Simulation summary

## thermal ALD of Cu on Cu(111) from Cu(P(CH3)3)(acac), then O2, then NH3, doses: 10 Pa for 2 s then 100 Pa for 10 s then 100 Pa for 10 s, with 5 s purges, acac: acetylacetonate
a mean-field microkinetic model on rev-vdW-DF2 (worse than guessing on published processes) results
remark: this model missed its lab check; the model has no sink for the precursor's carbon, so any that stays limits growth; saturation is unsure, as dense layers rebuild the surface; unlimited, CVD-like growth from an endless supply of gas, with solid C favoured
net Cu atom uptake per ALD cycle at 100 °C: 25000 atoms/nm²
net Cu atom uptake per ALD cycle at 400 °C: 2300 atoms/nm²